First-principles data

With r2SCAN+rVV10, we obtain for Ba₂VO₄ [I4/mmm] a calculated band gap of 0.00 eV.
Calculations on PdNi₂AgIn₂ [Cmmm] with DFT (PBEsol) yield a compression modulus of 116 GPa.
Calculations on ScIn2Al [P4/mmm] (on the lattice of YIn2Al) with optB88-vdW (remark: without LO-TO splitting) yield an ω_max(Γ) of 170 cm-1.
With PET-MAD-S 1.6 (machine-learned potential), we obtain for Al₃P₂Sb [P4̄m2] a formation energy per atom of -0.52 eV per atom.
With DD-PBE0, we obtain for CaS₂ (calcium disulphide) [I4/mcm] (on the lattice of BaS2) a calculated band gap of 2.43 eV.
Calculations on SrRh₂B₂N [I4/mmm] (at 10 GPa) with HSEsol (remark: without LO-TO splitting) yield an ω_max(Γ) of 1272 cm-1.
With DD-RSH-CAM, we obtain for YSeF [C2/m] a calculated band gap of 3.11 eV.
Calculations on Y₂GaP [C2/m] with hybrid DFT (HSE06) yield a mean atomic volume of 24.4 Å3/atom.
Calculations on AgYSn₂ [P4/mmm] with SCAN yield a formation energy per atom of -0.50 eV per atom.
Calculations on CoZn2Al6 [P-62m] with SevenNet-0 (machine-learned potential) (remark: doubtful: it relaxed to a cell whose proportions differ from the given one's by over 8%) yield a frequency of the lowest Γ-point optical mode (negative values denote imaginary frequencies) of 66.19 cm-1.
With DFT (PBEsol), we obtain for CaMg [Pm-3m] (on the lattice of CaZn) an electron-phonon mass enhancement parameter λ of 0.258 and a mean free path le of conduction electrons at 300 K of 10.60 nm.
With HSE12, we obtain for TiNbZn₂ [P4/mmm] a compression modulus of 137 GPa.
With SevenNet-0 (machine-learned potential), we obtain for IrNiCu [I4mm] (remark: without LO-TO splitting) an ω_max(Γ) of 245 cm-1.
Calculations on CuC2N2Se2 [P-1] with DFT (PBEsol) yield a magnetic moment of 0.14 μB per atom.
Calculations on Mg₃Ru [P6₃/mmc] with DFT (PBEsol) yield a frequency of the lowest Γ-point optical mode (negative values denote imaginary frequencies) of 76.59 cm-1, an ab-plane electron-phonon resistivity at 300 K of 39.67 uOhm cm, a phonon resistivity ρph parallel to c at T = 300 K of 20.99 uOhm cm, an electron-phonon mass enhancement parameter λ of 0.411 and a mean free path le of conduction electrons at 300 K of 5.663 nm.
Calculations on Ni₂Au [I4/mmm] with HSE12 (remark: doubtful: it relaxed to a cell whose proportions differ from the given one's by over 8%) yield a magnetic moment of 0.69 μB per atom.